DFT results

With rev-vdW-DF2, we obtain for solid Al2(C6H15OSi)4H2 (C6H15OSi has SMILES CC(C)(C)[Si](C)(C)[O-]) (molecular crystal, space group Pbcn, 4 formula units per primitive cell) an average Al–O bond length of 1.802 Å, a shortest intermolecular d(C···C) of 3.41 Å, a closest intermolecular C···H contact of 2.91 Å and a shortest intermolecular d(H···H) of 2.34 Å.